{"formula": "bare TiN(100) surface", "case": "reaction InMe3 → InMe2* + Me* (dissociative adsorption), 1.16 nm² surface cell", "xc": "r2SCAN+rVV10", "remark": "a structure isn't fully relaxed", "TS bond length of the In–C bond that is cleaved [Å]": 2.87, "lower bound on the magnitude of the imaginary frequency at the transition state [cm-1]": 71}